Computed values

With PET-OMat-S+D3(BJ) (machine-learned potential), we obtain for S_As in K₂Ca₂PAs [P4mm] (1 out of 4) a substitutional energy of -1.32 eV.
Calculations on Mg substituting for Zr in ZrS [P4/nmm] (1 in 16) with DFT (r2SCAN) yield a lattice parameter a of 3.617 angstrom, a lattice parameter c of 5.525 angstrom, a mean dopant–neighbour distance over the 6 closest atoms of 2.564 angstrom and a ΔV/V (per-atom volumes) of 0.474 %.
With r2SCAN+D3(BJ)-ATM, we obtain for an AgCuAl₂S₄(100) slab [I4̄2m] (slab thickness = 10.6 Å) an electron affinity of 4.96 eV.
With DFT (r2SCAN), we obtain for Al substituting for Ga in AgZnGa [P3m1] (1 in 9) a substitutional energy of -0.09 eV.
Calculations on TaVB₃ [Cmcm] with DFT (r2SCAN) yield a density of electronic states g(E) within roughly 0.2 eV on either side of the Fermi level of 0.319 states/eV per atom.
With DFT (PBEsol), we obtain for Al_Ga (10-fold site) in Sr₂Ga₃ [Fdd2] (1 out of 18) a density of electronic states g(E) within roughly 0.4 eV on either side of the Fermi level of 0.536 states/eV per atom.
With PBEsol+DMFT, we obtain for Mg2Co3Ga [R-3m] a maximum long-time d-shell magnetic moment in the paramagnetic phase of 0.715 μB and a largest instantaneous d-electron local moment of 1.507 μB.
With hybrid DFT (HSE06), we obtain for Sc_La in LaAu₅ [P6/mmm] (1 out of 6) a density of electronic states g(E) within roughly 0.4 eV on either side of the Fermi level of 0.419 states/eV per atom.
With r2SCAN+rVV10, we obtain for a CrRu₅Al₄(110) slab [P4/mmm] (slab thickness = 4.2 Å) (remark: doubtful) a magnetic moment per atom of 0.43 Bohr magnetons per atom.
Calculations on the (11-20) surface of Zr4GeC2As [P-6m2] (6.7 Å film) with r2SCAN+D3(BJ) yield an electron work function of 3.21 eV.
Calculations on a TiAlV₂C₄(010) slab [C2/m] (slab thickness = 7.4 Å) with hybrid DFT (HSE06) yield a calculated electronic band gap of 0.00 eV.
With PET-OMAD-S (machine-learned potential), we obtain for neutral Auᵢ in AuAg₁₂In₂Sn [P4mm] (pure-element reservoirs, 32-atom supercell) a ΔEf of 2.70 eV.